Computed values

formula	case	method	remark	result
N diffusion along the Σ11 (332)[1-10] symmetric tilt grain boundary in bcc Mo	-	r2SCAN	this method missed its lab check	energy difference between substitutional N and the most stable state of N there 2.30 eV; relative stability of the N interstitial (energy above the lowest-energy N state there) 0.00 eV
diffusion of N in bulk bcc Ta	-	PBEsol	the same calculation in r2SCAN missed its lab check	energy difference between substitutional N and the most stable state of N there 2.74 eV; relative stability of the N interstitial (energy above the lowest-energy N state there) 0.00 eV
N diffusion along the coincidence interface of Rh(111) with Ta-terminated WC-type TaN(0001)	16:13 heterointerface supercell, azimuthal angle 13.9°, misfit strain of 1.5% and 1.5% accommodated in TaN	RPBE	the same calculation in r2SCAN missed its lab check; an idealized interface	energy difference between substitutional N and the most stable state of N there 1.09 eV; relative stability of the N interstitial (energy above the lowest-energy N state there) 0.00 eV
N diffusion in bulk W	-	RPBE	the same calculation in r2SCAN missed its lab check	energy difference between substitutional N and the most stable state of N there 0.73 eV; relative stability of the N interstitial (energy above the lowest-energy N state there) 0.00 eV
diffusion of N along the Rh(111)–α-quartz SiO2(0001) coincidence boundary, SiO2 being O-terminated	13:4 heterointerface supercell, azimuthal angle 13.9°, misfit strain of -1.5% and -1.5% accommodated in SiO2	RPBE	the same calculation in r2SCAN missed its lab check; an idealized interface	energy difference between substitutional N and the most stable state of N there 0.21 eV